We ran r2SCAN on AgZn$_2$Al [Pmmn, orthorhombic] and found that its resistivity ρ at 300 K is 8.6 micro-ohm cm.

When Ag$_3$Pt [I4/mmm, tetragonal] is calculated with PBEsol, the resistivity ρ at 300 K is 2.5 micro-ohm cm.

When TiRuNiZn [Pmmm] is calculated with r2SCAN, the resistivity ρ at 300 K is 13.6 micro-ohm cm.

When Zr$_4$IrGa [I422, tetragonal] is calculated with PBEsol, the resistivity ρ at 300 K is 99.2 micro-ohm cm.

We ran r2SCAN on Zr$_2$MoAu [Fm$\bar{3}$m, cubic] and found that its resistivity ρ at 300 K is 20.8 micro-ohm cm.

We ran PBEsol on V$_6$Sn$_2$O [P$\bar{3}$m1, trigonal] (same cell size and shape as Ti$_6$Sn$_2$O) (remark: doubtful) and found that its resistivity ρ at 300 K is 143.6 micro-ohm cm.

When CaPtZnAl2 [I4mm] is calculated with r2SCAN, the resistivity ρ at 300 K is 14.4 micro-ohm cm.

When Nb$_2$MoAlC$_2$ [P6$_3$mc, hexagonal] is calculated with PBEsol, the resistivity ρ at 300 K is 53.9 micro-ohm cm.

When Sr$_2$IrZn [Amm2, orthorhombic] is calculated with r2SCAN, the resistivity ρ at 300 K is 22.8 micro-ohm cm.

We ran PBEsol on Ni$_2$CuGa$_4$ [I4/mmm, tetragonal] and found that its resistivity ρ at 300 K is 13.7 micro-ohm cm.

We ran PBEsol on Ta$_3$NbCN$_3$ [Pm, monoclinic] and found that its resistivity ρ at 300 K is 20.0 micro-ohm cm.

When La$_2$Cu$_3$Ge [Pmm2, orthorhombic] (same cell size and shape as La$_2$Zn$_3$Ge) is calculated with r2SCAN, the resistivity ρ at 300 K is 62.1 micro-ohm cm.